First-principles data

[harmonic transition-state theory on rev-vdW-DF2] surface dissociation step CH3CCC* + * → CH2CCC* + H* on Co/Si-terminated CoSi2(110) (remark: this method missed its lab check on barriers): 200 °C forward rate constant, log10(k/s⁻¹) = 6.9, 300 °C forward rate constant, log10(k/s⁻¹) = 7.9, 400 °C forward rate constant, log10(k/s⁻¹) = 8.6, log10 of the reverse reaction rate per site in s⁻¹ at unit coverages and 300 °C = 10.4
[harmonic transition-state theory on optB88-vdW//rev-vdW-DF2] reaction (Cp)* → cyclo[CCHCHCHCH]* + H* on Si/Ti-terminated C54-TiSi2(131) (axes a < b < c) (remark: the same calculation in rev-vdW-DF2 missed its lab check on barriers): 200 °C forward rate constant, log10(k/s⁻¹) = -2.1, 300 °C forward rate constant, log10(k/s⁻¹) = 0.4, 400 °C forward rate constant, log10(k/s⁻¹) = 2.3, log10 of the reverse reaction rate per site in s⁻¹ at unit coverages and 300 °C = 1.4
[harmonic transition-state theory on r2SCAN+rVV10//rev-vdW-DF2] the reaction Ni(CH3CH(CH3)NCHCHNC(CH3)CH3)* → Ni* + CH3CH(CH3)NCHCHNC(CH3)CH3* on Ni(111) (remark: the same calculation in rev-vdW-DF2 missed its lab check on barriers; DFT didn't follow the whole path): 200 °C forward rate constant, log10(k/s⁻¹) = 1.9, 300 °C forward rate constant, log10(k/s⁻¹) = 3.6, 400 °C forward rate constant, log10(k/s⁻¹) = 4.7, log10 of the reverse reaction rate per site in s⁻¹ at unit coverages and 300 °C = 6.5
[harmonic transition-state theory on r2SCAN+rVV10//rev-vdW-DF2] dissociation of adsorbed Rh(CH2CHCH2)(CO)2 to adsorbed Rh(CH2CHCH2)(CO) and CO on the Rh(211) surface with NH preadsorbed at a coverage of 7.5 nm⁻², A = 1.07 nm² (remark: the same calculation in rev-vdW-DF2 missed its lab check on clean surfaces' barriers; the layer rearranges into a higher form than its reference, and a lower one may exist; an earlier saddle may be higher; the slab's lower magnetic state isn't used; may be too fast, as any rise to the separated fragments isn't counted): 200 °C forward rate constant, log10(k/s⁻¹) = 12.2, 300 °C forward rate constant, log10(k/s⁻¹) = 12.3, 400 °C forward rate constant, log10(k/s⁻¹) = 12.3, log10 of the reactive sticking coefficient at 300 °C, neglecting site blocking by the layer = 0.0
[harmonic transition-state theory on optB88-vdW//rev-vdW-DF2] SiH4* + Br* ⟶ SiH3* + HBr* on the mixed Sc-Si termination of ScSi(010) with axes c < a < b (remark: the same calculation in rev-vdW-DF2 missed its lab check on barriers): log10 of the forward rate constant in site⁻¹ s⁻¹ at 200 °C and unit coverages = -13.3, log10 of the forward rate constant in site⁻¹ s⁻¹ at 300 °C and unit coverages = -8.7, log10 of the forward rate constant in site⁻¹ s⁻¹ at 400 °C and unit coverages = -5.5, log10 of the reverse reaction rate per site in s⁻¹ at unit coverages and 300 °C = 11.2
[harmonic transition-state theory on RPBE//rev-vdW-DF2] the reaction HCN* → CN* + H* on Al/Cu-terminated η2-CuAl(001) (axes b < c < a): 200 °C forward rate constant, log10(k/s⁻¹) = 6.0, 300 °C forward rate constant, log10(k/s⁻¹) = 7.2, 400 °C forward rate constant, log10(k/s⁻¹) = 8.1, log10 of the reverse reaction rate per site in s⁻¹ at unit coverages and 300 °C = 5.0, log10 of the fraction of gas-phase collisions with the surface that lead to reaction at 300 °C = -1.8
[harmonic transition-state theory on RPBE//rev-vdW-DF2] *MoO2F2 → *MoO2F + *F on NH*-precovered Mo(110), 10.7 NH* nm⁻², A = 1.12 nm² (remark: the layer rearranges into a higher form than its reference, and a lower one may exist; the barrier may be too high, as the path starts above the reactants' lowest state; may be too fast, as any rise to the separated fragments isn't counted): 200 °C forward rate constant, log10(k/s⁻¹) = 3.8, 300 °C forward rate constant, log10(k/s⁻¹) = 5.4, 400 °C forward rate constant, log10(k/s⁻¹) = 6.5
[harmonic transition-state theory on r2SCAN+rVV10//rev-vdW-DF2] reaction Co(tmeda)Cl2* → Co(CH3N(CH2)CH2CH2N(CH3)CH3)Cl2* + H* on Co/Si-terminated CoSi(100) precovered with 2.6 N(CH3)2 per nm², 1.56 nm² cell, tmeda: tetramethylethylenediamine (remark: the same calculation in rev-vdW-DF2 missed its lab check on clean surfaces' barriers; the energy of spin polarization is rev-vdW-DF2's; an adsorbed state may be short-lived; the barrier may be far too high, as the path may not begin at the reactant's lowest pose; the slab's lower magnetic state isn't used; may be too fast, as any rise to the separated fragments isn't counted): 200 °C forward rate constant, log10(k/s⁻¹) = -1.1, 300 °C forward rate constant, log10(k/s⁻¹) = 1.4, 400 °C forward rate constant, log10(k/s⁻¹) = 3.2
[harmonic transition-state theory on RPBE//rev-vdW-DF2] scission of Al(C2H5)I* into AlI* and C2H5* on Al-terminated ZrAl3 (110) in the D0₂₃ (ZrAl3-type) structure: 200 °C forward rate constant, log10(k/s⁻¹) = 7.1, 300 °C forward rate constant, log10(k/s⁻¹) = 8.0, 400 °C forward rate constant, log10(k/s⁻¹) = 8.6, log10 of the reverse reaction rate per site in s⁻¹ at unit coverages and 300 °C = 10.8
[harmonic transition-state theory on optB88-vdW//rev-vdW-DF2] SiF3CH3* → CH3* + SiF3* on the Si-terminated HfSi(210) surface (b < c < a) (remark: the same calculation in rev-vdW-DF2 missed its lab check on barriers): 200 °C forward rate constant, log10(k/s⁻¹) = 1.0, 300 °C forward rate constant, log10(k/s⁻¹) = 2.8, 400 °C forward rate constant, log10(k/s⁻¹) = 4.1, log10 of the reverse reaction rate per site in s⁻¹ at unit coverages and 300 °C = 5.7, log10 of the fraction of gas-phase collisions with the surface that lead to reaction at 300 °C = -7.8
[harmonic transition-state theory on r2SCAN+rVV10//rev-vdW-DF2] the reaction CH3OH* → CH2OH* + H* on Ru(0001) precovered with 9.8 CO per nm², 1.02 nm² cell (remark: the same calculation in rev-vdW-DF2 missed its lab check on clean surfaces' barriers): 200 °C forward rate constant, log10(k/s⁻¹) = 2.1, 300 °C forward rate constant, log10(k/s⁻¹) = 3.9, 400 °C forward rate constant, log10(k/s⁻¹) = 5.2, log10 of the reverse reaction rate per site in s⁻¹ at unit coverages and 300 °C = 4.0
[harmonic transition-state theory on optB88-vdW//rev-vdW-DF2] reaction CuI* + H* → Cu* + HI* on Al/Cu-terminated θ-CuAl2(101) (remark: the same calculation in rev-vdW-DF2 missed its lab check on barriers; only an estimate, as no saddle converged): log10 of the forward rate constant in site⁻¹ s⁻¹ at 200 °C and unit coverages = -4.6, log10 of the forward rate constant in site⁻¹ s⁻¹ at 300 °C and unit coverages = -1.5, log10 of the forward rate constant in site⁻¹ s⁻¹ at 400 °C and unit coverages = 0.6, log10 of the reverse reaction rate per site in s⁻¹ at unit coverages and 300 °C = 11.2
[harmonic transition-state theory on rev-vdW-DF2] CH3O* → CH3* + O* on Ir(100) (remark: this method missed its lab check on barriers): 200 °C forward rate constant, log10(k/s⁻¹) = -3.6, 300 °C forward rate constant, log10(k/s⁻¹) = -0.6, 400 °C forward rate constant, log10(k/s⁻¹) = 1.5, log10 of the reverse reaction rate per site in s⁻¹ at unit coverages and 300 °C = -3.1
[harmonic transition-state theory on r2SCAN+rVV10//rev-vdW-DF2] Al(acac)Cl2(a) → AlCl2(a) + acac(a) on Al-terminated Ni2Al3(10-11), acac: acetylacetonate (remark: the same calculation in rev-vdW-DF2 missed its lab check on barriers; DFT didn't follow the whole path): 200 °C forward rate constant, log10(k/s⁻¹) = -2.6, 300 °C forward rate constant, log10(k/s⁻¹) = 0.2, 400 °C forward rate constant, log10(k/s⁻¹) = 2.2, log10 of the reverse reaction rate per site in s⁻¹ at unit coverages and 300 °C = 5.1, log10 of the fraction of gas-phase collisions with the surface that lead to reaction at 300 °C = 0.0
[harmonic transition-state theory on rev-vdW-DF2] the reaction H2* → 2 H* on Al-terminated γ-TiAl(110) precovered with 11.0 Cl per nm², 1.37 nm² cell (remark: this method missed its lab check on clean surfaces' barriers; the surface itself rearranges; the layer rearranges into a lower form than its reference; the layer has a lower arrangement that the search missed; the barrier may be too high, as the path starts above the reactants' lowest state; counts from the reactant's rearranged layer; the top may be too high, as its layer is in a higher form than the reactant's; may include a further rebuilding of the surface; the layer is metastable; the saddle is mainly another motion than the bond's breaking): 200 °C forward rate constant, log10(k/s⁻¹) = -6.7, 300 °C forward rate constant, log10(k/s⁻¹) = -3.7, 400 °C forward rate constant, log10(k/s⁻¹) = -1.6
[harmonic transition-state theory on optB88-vdW//rev-vdW-DF2] SiH3N(CH3)2* → SiH2N(CH3)2* + H* on Si-terminated RhSi(011) (MnP type, b < a < c) with 10.1 F nm⁻² preadsorbed, A = 1.58 nm² (remark: the same calculation in rev-vdW-DF2 missed its lab check on clean surfaces' barriers; the surface itself rearranges; the layer rearranges into a lower form than its reference; it may split as it lands; the layer has a lower arrangement that the search missed; counts from the reactant's rearranged layer; may include a further rebuilding of the surface; may be too fast, as any rise to the separated fragments isn't counted): 200 °C forward rate constant, log10(k/s⁻¹) = 10.7, 300 °C forward rate constant, log10(k/s⁻¹) = 11.0, 400 °C forward rate constant, log10(k/s⁻¹) = 11.3
[harmonic transition-state theory on RPBE//rev-vdW-DF2] surface reaction SiH3N(CH3)2* → SiH2N(CH3)2* + H* over NiSi(111) (Ni/Si termination) at an iPr-dad coverage of 0.6 per nm², 1.54 nm² cell, iPr-dad: 1,4-diisopropyl-1,4-diazabutadiene (remark: an adsorbed state may be short-lived; may be too fast, as any rise to the separated fragments isn't counted): 200 °C forward rate constant, log10(k/s⁻¹) = 12.5, 300 °C forward rate constant, log10(k/s⁻¹) = 12.7, 400 °C forward rate constant, log10(k/s⁻¹) = 12.7
[harmonic transition-state theory on RPBE//rev-vdW-DF2] surface reaction SiH2I2* → SiHI2* + H* on nickel-terminated δ-Ni2Si(100) (axes b < a < c) precovered with 13.4 silicon atoms/nm², A = 1.05 nm² (remark: the surface itself rearranges; the reactant is unbound in this method, so this means little): 200 °C forward rate constant, log10(k/s⁻¹) = 8.6, 300 °C forward rate constant, log10(k/s⁻¹) = 9.3, 400 °C forward rate constant, log10(k/s⁻¹) = 9.8
[harmonic transition-state theory on RPBE//rev-vdW-DF2] the reaction Al(CH3)3* → Al(CH3)2* + CH3* on Al/Ir-terminated IrAl(110) precovered with 7.8 CH3 per nm², 1.02 nm² cell (remark: an adsorbed state may be short-lived; the surface itself rearranges; the layer rearranges into a higher form than its reference, and a lower one may exist; getting through the layer probably has a higher barrier; no saddle was found on the path; the reactant is unbound in this method, so this means little): 200 °C forward rate constant, log10(k/s⁻¹) = -23.4, 300 °C forward rate constant, log10(k/s⁻¹) = -17.6, 400 °C forward rate constant, log10(k/s⁻¹) = -13.5
[harmonic transition-state theory on optB88-vdW//rev-vdW-DF2] reaction Ru(C6H6)(chd)* → Ru(chd)* + C6H6* on Al-terminated RuAl(100) precovered with 1.9 CH3CH(CH2)CH3 per nm², 1.61 nm² cell, chd: 1,3-cyclohexadiene (remark: the same calculation in rev-vdW-DF2 missed its lab check on clean surfaces' barriers; only an estimate, as no saddle converged; may be too fast, as any rise to the separated fragments isn't counted): 200 °C forward rate constant, log10(k/s⁻¹) = 0.6, 300 °C forward rate constant, log10(k/s⁻¹) = 2.9, 400 °C forward rate constant, log10(k/s⁻¹) = 4.6, log10 of the reactive sticking coefficient at 300 °C, neglecting site blocking by the layer = -6.7
[harmonic transition-state theory on RPBE//rev-vdW-DF2] reaction SiCl4* → SiCl3* + Cl* on Si-terminated PtSi(011) (axes b < a < c) precovered with 5.1 Cl per nm², A = 1.58 nm² (remark: the barrier may be too high, as the path starts above the reactants' lowest state; the layer rearranges into a higher form than its reference, and a lower one may exist; the reactant is unbound in this method, so this means little): 200 °C forward rate constant, log10(k/s⁻¹) = -21.1, 300 °C forward rate constant, log10(k/s⁻¹) = -15.4, 400 °C forward rate constant, log10(k/s⁻¹) = -11.3
[harmonic transition-state theory on RPBE//rev-vdW-DF2] step Al(N,N'-dimethylacetamidinate)I2* → AlI2* + N,N'-dimethylacetamidinate* on Al-terminated NiAl(100), Me-amd: N,N'-dimethylacetamidinate (remark: a bond is so stretched that an adsorbate may be little more than its pieces; the surface itself rearranges; only an estimate, as no saddle converged; further bonds break past the saddle): 200 °C forward rate constant, log10(k/s⁻¹) = 1.3, 300 °C forward rate constant, log10(k/s⁻¹) = 3.2, 400 °C forward rate constant, log10(k/s⁻¹) = 4.5
[harmonic transition-state theory on rev-vdW-DF2] elementary step MoOBr3* → MoBr3* + O* on Si-terminated MoSi2(10-11) (hexagonal phase) (remark: this method missed its lab check on barriers; the surface itself rearranges; further bonds break past the saddle): 200 °C forward rate constant, log10(k/s⁻¹) = 3.6, 300 °C forward rate constant, log10(k/s⁻¹) = 5.2, 400 °C forward rate constant, log10(k/s⁻¹) = 6.4, log10 of the reverse reaction rate per site in s⁻¹ at unit coverages and 300 °C = 4.6
[harmonic transition-state theory on optB88-vdW//rev-vdW-DF2] CH3CH2I* → CH2CH2I* + H* on Pt(111) (remark: the same calculation in rev-vdW-DF2 missed its lab check on barriers; further bonds break past the saddle): 200 °C forward rate constant, log10(k/s⁻¹) = 10.6, 300 °C forward rate constant, log10(k/s⁻¹) = 11.0, 400 °C forward rate constant, log10(k/s⁻¹) = 11.2, log10 of the reverse reaction rate per site in s⁻¹ at unit coverages and 300 °C = 11.4, log10 of the fraction of gas-phase collisions with the surface that lead to reaction at 300 °C = 0.0